DFT results

| formula | space group | system | functional | calculated band-gap energy [eV] | measured |
|---|---|---|---|---|---|
| ordered Rb0.5K0.5Cl | R-3m | (11-20) surface, 4.5 Å thick | PBE+D3(BJ) | 4.55 | - |
| RhPb2 | I4/mcm | (101) surface, 4.4 Å film | GGA-PBE | 0.00 | bulk RhPb2 (C16, I4/mcm): band gap = 0 eV (a metal, no gap) |